Calculated properties

MACE-MPA-0 (machine-learned potential) predicts that the (100) surface of CaMgIn [P4/nmm] (17.8 Å film) has a surface energy of 0.67 J/m². r²SCAN+SOC gives the (001) face of Zr8Sc [I4/mmm] (8.8 Å film) (remark: doubtful: it includes the strain energy of another functional's geometry) a surface energy of 1.48 J/m². PBEsol predicts that the (10-10) face of RhAgRb2Cl6 [P-3m1] (12.0 Å film) has a surface energy of 0.10 J/m². r²SCAN+SOC predicts that the (001) face of Zr3Sc2C4 [C2/m] (14.1 Å film) (remark: doubtful: it includes the strain energy of another functional's geometry) has a surface energy of 1.50 J/m². LDA predicts that the (001) face of SnMgSr [Pnma] (17.5 Å film) (remark: doubtful: it includes the strain energy of another functional's geometry) has a surface energy of 0.81 J/m². SCAN+rVV10 gives the (010) face of ordered Mg0.5Cd0.5S [Pmmn] (13.2 Å film) (remark: doubtful: it includes the strain energy of another functional's geometry) a surface energy of 0.57 J/m². HSE12 gives the (101) face of Ag3Pt2 [I4/mmm] (8.3 Å film) (remark: doubtful: it includes the strain energy of another functional's geometry) a surface energy of 1.14 J/m². r2SCAN predicts that the (001) face of Cu3YP2 [C2/m] (12.7 Å film) (remark: doubtful: it includes the strain energy of another functional's geometry) has a surface energy of 0.98 J/m².